Compound	Symmetry	Theory	Heat of formation [eV/atom]
ScCu₂	No. 191	LDA	-0.21
SrThF₆	No. 148	PBEsol	-4.00
In₃B₄P₄As₃	No. 160	PBEsol	0.11
In2B5N6P	R3m	LDA	-0.36